formula; symmetry; theory; result
BaICl (barium chloride iodide); Pnma; DFT-HSE06; calculated band gap 4.66 eV
InGa₂AsTe₃; Cm; DFT-r2SCAN; formation energy -0.39 eV per atom
LaVO4; P21/c; DFT-r2SCAN; net magnetic moment 0.00 μB per atom
Cs2Pb3Te3Cl2; I4/mmm; r2SCAN+rVV10; "density 6.10 g/cm³; energy above competing phases 76 meV/atom; cohesive energy 3.25 eV/atom"